Formula & Method & d(Ti-I) for the reacting bond of reactant 1 [Å] & Mayer bond order of the first reactant's reacting titanium–iodine bond & net charge on the Ti atom in reactant 1 by Hirshfeld partitioning [e] & Second reactant's reacting H–Br bond length [Å] & Mayer bond order (MBO) of the reactive H–Br bond in the second reactant \\
\hline
gas-phase formation of TiBrI3 and HI from TiI4 and HBr by protonolysis & ωB97X-D3(BJ) & 2.49 & 1.33 & 0.17 & 1.42 & 0.99 \\